Calculated properties

At the HSE level, tetragonal La1 O8 V2 Y1 [I-4m2] shows a CBM effective mass of 1.09 m_0.
At the DFT-LDA level, rhombohedral Al4 As3 Sb1 [R3m] shows a CBM effective mass of 0.35 m_0.
According to MS1, orthorhombic Au1 H2 K1 [Immm] has a CBM effective mass of 0.37 m_0.
According to BEEF-vdW, cubic Br1 Cl3 Li3 Na1 [Pm-3m] has a CBM effective mass of 0.44 m_0.